We ran DFT-LDA on perovskite KTaO$_3$:Nb (2 Nb_Ta per 8 f.u.) (single quasirandom configuration, fully relaxed at zero pressure) (remark: not checked against measurements) and found that its energy with respect to 0.75 KTaO$_3$ + 0.25 KNbO$_3$ in their perovskite phases is 2.5 meV per formula unit.